{"compound": "isolated system of one neutral helium atom and one neutral rhenium atom", "system": "lowest electronic state found, relative to the separate atoms", "method": "scalar-relativistic LDA", "remark": "not checked against measurements; lacks spin-orbit coupling, which matters here", "E_int at R = 3.25 Å [eV]": -0.003}
{"compound": "an isolated pair of neutral Zn and Re atoms", "system": "lowest electronic state found, relative to the separate atoms", "method": "scalar-relativistic Hartree-Fock", "remark": "not checked against measurements; lacks spin-orbit coupling, which matters here", "E_int at R = 1.6 Å [eV]": 15.55, "E_int at R = 1.8 Å [eV]": 7.733, "E_int at R = 2 Å [eV]": 4.038, "E_int at R = 2.2 Å [eV]": 2.259, "E_int at R = 2.4 Å [eV]": 1.347, "E_int at R = 2.6 Å [eV]": 0.853}
{"compound": "isolated system of one neutral chlorine atom and one neutral scandium atom", "system": "lowest electronic state found, relative to the separate atoms", "method": "scalar-relativistic ωB97M-V", "remark": "not checked against measurements", "E_int at R = 0.15 Å [eV]": 12215.0, "E_int at R = 0.2 Å [eV]": 7017.7, "E_int at R = 0.25 Å [eV]": 4503.6, "E_int at R = 0.3 Å [eV]": 3028.1, "E_int at R = 0.35 Å [eV]": 2071.6, "E_int at R = 0.4 Å [eV]": 1467.5}
{"compound": "isolated system of one neutral calcium atom and one neutral nickel atom", "system": "lowest electronic state found, relative to the separate atoms", "method": "scalar-relativistic CCSD(T)", "remark": "not checked against measurements", "E_int at R = 1.8 Å [eV]": -0.187, "E_int at R = 2 Å [eV]": -0.711}
{"compound": "isolated system of one neutral fluorine atom and one neutral mercury atom", "system": "lowest electronic state found, relative to the separate atoms", "method": "scalar-relativistic MP2", "remark": "not checked against measurements", "E_int at R = 1.2 Å [eV]": 30.22, "E_int at R = 1.3 Å [eV]": 17.44, "E_int at R = 1.4 Å [eV]": 9.492, "E_int at R = 1.5 Å [eV]": 4.638, "E_int at R = 1.6 Å [eV]": 1.741, "E_int at R = 1.8 Å [eV]": -0.830}
{"compound": "isolated system of one neutral beryllium atom and one neutral copper atom", "system": "lowest electronic state found, relative to the separate atoms", "method": "scalar-relativistic Hartree-Fock", "remark": "not checked against measurements", "E_int at R = 1.4 Å [eV]": 4.105, "E_int at R = 1.5 Å [eV]": 2.712, "E_int at R = 1.6 Å [eV]": 1.720, "E_int at R = 1.8 Å [eV]": 0.530}
{"compound": "isolated system of one neutral copper atom and one neutral technetium atom", "system": "lowest electronic state found, relative to the separate atoms", "method": "scalar-relativistic LDA", "remark": "not checked against measurements", "E_int at R = 0.3 Å [eV]": 7951.1, "E_int at R = 0.35 Å [eV]": 5343.5, "E_int at R = 0.4 Å [eV]": 3698.4, "E_int at R = 0.45 Å [eV]": 2636.5, "E_int at R = 0.5 Å [eV]": 1936.7, "E_int at R = 0.6 Å [eV]": 1030.6}
{"compound": "isolated system of one neutral gold atom and one neutral bismuth atom", "system": "lowest electronic state found, relative to the separate atoms", "method": "scalar-relativistic MP2", "remark": "not checked against measurements", "E_int at R = 0.9 Å [eV]": 654.6, "E_int at R = 1 Å [eV]": 412.6, "E_int at R = 1.1 Å [eV]": 265.1}
{"compound": "isolated system of one neutral oxygen atom and one neutral palladium atom", "system": "lowest electronic state found, relative to the separate atoms", "method": "scalar-relativistic Hartree-Fock", "remark": "not checked against measurements", "E_int at R = 0.2 Å [eV]": 7003.3, "E_int at R = 0.25 Å [eV]": 4354.2, "E_int at R = 0.3 Å [eV]": 2836.1, "E_int at R = 0.35 Å [eV]": 1934.6, "E_int at R = 0.4 Å [eV]": 1375.4, "E_int at R = 0.45 Å [eV]": 1006.5}
{"compound": "isolated system of one neutral helium atom and one neutral cadmium atom", "system": "lowest electronic state found, relative to the separate atoms", "method": "scalar-relativistic Hartree-Fock", "remark": "not checked against measurements", "E_int at R = 2.2 Å [eV]": 0.641, "E_int at R = 2.4 Å [eV]": 0.405, "E_int at R = 2.6 Å [eV]": 0.255, "E_int at R = 2.8 Å [eV]": 0.160, "E_int at R = 3 Å [eV]": 0.099, "E_int at R = 3.25 Å [eV]": 0.054}
{"compound": "isolated system of one neutral chlorine atom and one neutral argon atom", "system": "lowest electronic state found, relative to the separate atoms", "method": "scalar-relativistic LDA", "remark": "not checked against measurements", "E_int at R = 0.15 Å [eV]": 10745.7, "E_int at R = 0.2 Å [eV]": 6167.8, "E_int at R = 0.25 Å [eV]": 3915.7, "E_int at R = 0.3 Å [eV]": 2708.9, "E_int at R = 0.35 Å [eV]": 1884.8, "E_int at R = 0.4 Å [eV]": 1336.2}
{"compound": "isolated system of one neutral neon atom and one neutral tellurium atom", "system": "lowest electronic state found, relative to the separate atoms", "method": "scalar-relativistic ωB97M-V", "remark": "not checked against measurements", "E_int at R = 1.8 Å [eV]": 3.430, "E_int at R = 2 Å [eV]": 2.060, "E_int at R = 2.2 Å [eV]": 1.222, "E_int at R = 2.4 Å [eV]": 0.619, "E_int at R = 2.6 Å [eV]": 0.303, "E_int at R = 2.8 Å [eV]": 0.140}